Task: estimate the DD-r²SCAN + one-dimensional multiphonon theory with HSE06 coupling result for As_O in monoclinic hafnium oxide (O site, CN = 4 (Hf), d_avg = 2.20 Å, M = 0 μB (q = +5), 1 μB (q = +4), metastable at q = +5) (remark: it has rearranged away from the named sites; one charge is never the lowest (negative U); an unsure charge correction; the host also self-traps holes; the repulsion is overstated; such values missed their lab check badly, and real capture can be far faster).
Answer: direct multiphonon hole capture cross-section at 300 K, charge state +4 6.2e-24 cm²

Q: What does hybrid DFT (HSE06) give for the O_C-F_i complex in 4H-silicon carbide (4H polytype, charge 0, spin 1/2, on the quasi-cubic site of C, about Cs symmetry, nucleus: O with 2 Si at 1.63 Å, part of the defect, 2.94 Å from the atom with the most spin)?
A: The isotropic part of the ¹⁷O hyperfine tensor is -28.9 MHz, the axial component of the ¹⁷O hyperfine tensor, (A∥ − A_iso)/2 is -0.44 MHz, the C_Q(¹⁷O) is -5.94 MHz, the asymmetry parameter η is 0.06, the N↑ − N↓ in the atom's Voronoi cell is 0.011 electrons and the s-orbital spin population in the atom's PAW sphere is 0.003 electrons.